Formula	Case	Method	Remark	Lower limit of log10 of the uptake-rate ratio W(110)/Si3N4 at 250 °C	Lower limit of log10 of the uptake-rate ratio W(110)/Si3N4 at 400 °C	Lower limit of log10 of the uptake-rate ratio W(110)/Si3N4 at 550 °C	Orders of magnitude by which uptake on W(110) is faster than on Si3N4 at 250 °C, upper limit	Orders of magnitude by which uptake on W(110) is faster than on Si3N4 at 400 °C, upper limit	Orders of magnitude by which uptake on W(110) is faster than on Si3N4 at 550 °C, upper limit
adsorbate-free W(110) against non-crystalline Si3N4 with 4.3 NH2 and 4.3 NH per square nanometre	initial uptake of MoF6 after the inhibitor 3-hexyne (100 Pa; a full layer wherever it stays), precursor at 10 Pa	transition-state theory on optB88-vdW//r2SCAN+rVV10 (no better than guessing on published processes)	r2SCAN+rVV10 missed its lab check on sticking probabilities; first steps on ideal surfaces, not a film's selectivity; one patch of a glass that a learned potential made; the limits are for a further step that takes 1 s or no time; the slab has a lower form; this approach missed its lab check on selectivity; uptake on W(110) is rough	-4.7	-5.9	-7.9	0.5	1.7	2.0